Simulation summary

compound & case & functional & remark & root-mean-square width of the entire electron spin resonance spectrum arising from indium, gallium and hydrogen hyperfine interactions [mT] & standard deviation σ of the entire In, Ga and H hyperfine pattern in ESR after removing the nucleus with the largest contribution [mT] & unpaired-spin participation ratio relative to the cell size (about 170 atoms) \\
\hline
InGaZnO$_4$ in a low-density amorphous state at 4.75 g/cm³ & O vacancy (charge +1; the missing O was bonded to 3 In and 1 Ga; nearest metals In at 2.0 Å, In at 2.3 Å, In at 2.5 Å, Ga at 2.7 Å and Zn at 3.5 Å) & LAK on r2SCAN geometries & not checked against measurements; a learned potential made the glass; this form is never the stable one in HSE06 & 390.3 & 46.2 & 0.043 \\